DyCu2In (Fm-3m), compare: mixture by RPBE against the same mixture => energy in RPBE above the mixture of its competing phases 22 meV per atom
SrTi2O5 (Cmmm), (130) face by DFT-r2SCAN => surface energy 1.02 J/m2
TaW2GeSi5 (C2) by DFT-r2SCAN => density 10.08 g/cm³, cohesive energy 5.91 eV/atom, states at Fermi level 0.24 per eV per atom
Ti2CN (R-3m), (10-14) surface by DFT-r2SCAN => surface energy 1.57 J/m2
Fe2Ga3N5 (Cmc2_1) by DFT-r2SCAN => largest atomic moment 3.36 μB, magnetisation 0.00 T
Ca6RuBi2 (P2_1/c), (10-1) face by DFT-r2SCAN => surface energy 0.47 J/m2
Tl4Al3Si3O12F (P-43n) by DFT-r2SCAN => theoretical band gap 4.44 eV
Cu4Co3GaO8 (R-3m) by r2SCAN+U => shear modulus 72 GPa, Young's modulus 191 GPa
Ca2Pd2Pt2P3 (I-4m2) by DFT-r2SCAN => volume 17.9 Å³/atom
HfTiN (Cmmm) by the Boltzmann equation for a metal (on r2SCAN's electron-phonon coupling, with PBEsol's spin-orbit correction) => mean free path of electrons at 300 K in r2SCAN, with any correction for spin-orbit coupling 5.1 nm, phonon-limited resistivity at 300 K in r2SCAN, with any correction for spin-orbit coupling 31.92 μΩ cm, resistivity at 300 K of a square wire 8 nm wide in r2SCAN, with any correction for spin-orbit coupling 23.0 μΩ cm, Drude lifetime of the electrons at 300 K in r2SCAN, with any correction for spin-orbit coupling 11.1 fs, ratio of the highest to the lowest resistivity by direction in r2SCAN, with any correction for spin-orbit coupling 3.15, phonon-limited resistivity at 300 K along the best direction in r2SCAN, with any correction for spin-orbit coupling 17.45 μΩ cm
KTlBi2Te4 (R-3m), temperature: 600, bands: hse06, carriers: holes, doping: 19 by AMSET without the carriers' screening of phonons (r2SCAN's bands fitted to HSE06's, with spin-orbit coupling) => mobility of holes at 600 K by AMSET 10 cm²/(V s), mobility of holes at 600 K by AMSET along the second-best axis 15 cm²/(V s), share of polar phonons in the pure crystal's scattering of holes at 600 K 96 %, rate at which polar phonons scatter holes in the pure crystal at 600 K 209.4 per ps, mobility with 10¹⁹ holes per cm³ at 600 K by AMSET 10 cm²/(V s), conductivity with 10¹⁹ holes per cm³ at 600 K by AMSET 30 S/cm
Sr2AgHg2V3O12 (I41/acd), (101) surface by DFT-r2SCAN => surface energy 0.70 J/m2
NaCu5S3 (P6_322) by r2SCAN+rVV10 => density 5.13 g/cm³, energy above competing phases -7 meV/atom, cohesive energy 3.88 eV/atom, states at Fermi level 0.06 per eV per atom
AlSbO4 (Cmm2), gap: G0W0, wavelength: 589, thickness: 500 by DFT-r2SCAN => theoretical Kane energy of the transition across the least direct gap 0.00 eV
Ge2AsP (R3m) by DFT-HSE06 => formation energy -0.02 eV/atom
SrIr2P2 (P3_221) by DFT-r2SCAN => formation energy -1.04 eV/atom
YOs2Ge2 (I4/mmm) by DFT-PBEsol => volume 17.4 Å³/atom
Li2C2O4 (P21/c), gap: HSE06, wavelength: 589, thickness: 500 by r2SCAN with independent particles and HSE06's gap => spread of the onset of absorption between polarisations 0.19 eV, absorption coefficient at 589 nm 0.00 per μm, limiting solar efficiency of a film 500 nm thick 0.0 %, electronic permittivity by independent particles 2.69, Abbe number 48.0
Pb4La4Ti7O24 (I4/mmm) by r2SCANh => electronic permittivity 5.31, lowest optical vibration at Γ 24 cm⁻¹, highest vibration at Γ, with the longitudinal shift 907 cm⁻¹
CsNi3ScHf2Te6 (P31m), temperature: 300 by Boltzmann equation in PET-MAD, on a structure that the potential relaxed and DFT didn't => mean lattice thermal conductivity at 300 K by the Boltzmann equation in a learned potential 1.04 W/(m K), lattice thermal conductivity in its best direction at 300 K by the Boltzmann equation in a learned potential 1.48 W/(m K), lattice thermal conductivity in its worst direction at 300 K by the Boltzmann equation in a learned potential 0.15 W/(m K), ratio of the best direction's lattice thermal conductivity to the worst's at 300 K by the Boltzmann equation in a learned potential 9.81, mean lattice thermal conductivity with one isotope of each element at 300 K by the Boltzmann equation in a learned potential 1.05 W/(m K), mean width of the phonons, as a share of their frequency, at 300 K by the Boltzmann equation in a learned potential 2.10 %
MnSiB (I4mm), (110) face, spin polarisation off by DFT-r2SCAN => work function 4.33 eV
V3NiB5 (Cmcm) by DFT-r2SCAN => resistivity at 300 K of a square wire 8 nm wide in r2SCAN 25.9 μΩ cm
CoFe2Te3 (Imm2) by Meep, on r2SCAN with the gap of HSE06 => wire-grid extinction ratio at 193 nm 39.4 dB, wire-grid transmittance at 193 nm 26 %
KCaWReO8 (P2/c) by DFT-r2SCAN => net magnetic moment 0.00 μB/atom